compound & space group & system & experimental value & theory & remark & result \\
\hline
ScZr$_{2}$Bi(001) surface & Cmcm, orthorhombic & 8.5 Å film & - & BEEF-vdW & doubtful: it includes the strain energy of another functional's geometry & specific surface energy 1.35 J m⁻² \\
La$_{2}$CuAl$_{6}$Si$_{4}$(10$\bar{1}$1) surface & R$\bar{3}$m, rhombohedral & 10.8 Å film & - & DFT-r2SCAN & - & density of states N(E) averaged over approximately E$_{F}$ ± 0.2 eV 0.306 states/eV per atom \\
La$_{2}$Pd$_{4}$Ge$_{3}$Si & P$\bar{4}$m2, tetragonal & - & - & DFT-PBEsol & - & density of states N(E) averaged over approximately E$_{F}$ ± 0.4 eV 0.530 states/eV per atom \\
Ta$_{4}$CoSi(100) surface & I422, tetragonal & 12.2 Å film & - & HISS+SOC & - & calculated energy gap 0.00 eV \\
magnesium orthogermanate (Mg$_{2}$GeO$_{4}$) & R$\bar{3}$, rhombohedral & - & Mg2GeO4 (olivine, Pnma): bulk modulus = 122.6 GPa (298 K) & rigid-ion Morse (force field) & - & bulk modulus 105 GPa \\
KAuCdS$_{2}$(010) surface & P2/c, monoclinic & 21.4 Å film & - & DFT-r2SCAN & - & specific surface energy 0.51 J m⁻² \\
NbSn3S8 & C2/m & sheet, 1 layer & - & rVV10 & - & ΔH$_{f}$ -0.54 eV/atom \\
Sr$_{2}$HfPbO$_{6}$(010) surface & P2$_{1}$/c, monoclinic & 11.8 Å film & - & vdW-DF-C09 & - & CBM depth below vacuum 4.10 eV \\
Na$_{2}$BeGeSe$_{4}$ & I$\bar{4}$, tetragonal & neutral Na vacancy (site 2 of 2), 32-atom cell, from the pure elements & - & DFT-PBEsol & - & formation energy E$_{f}$ 2.92 eV \\
WMnFe$_{4}$ & F$\bar{4}$3m, cubic & neutral W vacancy, 24-atom cell & - & TM & - & density of states N(E) averaged over approximately E$_{F}$ ± 0.4 eV 0.892 states/eV per atom; electron spin polarization in an energy window around E$_{F}$ -13.29 %; max. atomic spin moment m$_{s}$ 3.416 μB \\
Zr2NiAu3Al2 & P3m1 & neutral C interstitial, 32-atom cell, from the pure elements & - & DFT (LDA) & doubtful: it includes the strain energy of another functional's geometry & formation energy E$_{f}$ 0.56 eV \\
Cd$_{2}$Zn$_{2}$Se$_{3}$Te(11$\bar{2}$0) surface & R3m, rhombohedral & 8.4 Å film & - & DFT-PBEsol & - & specific surface energy 0.31 J m⁻² \\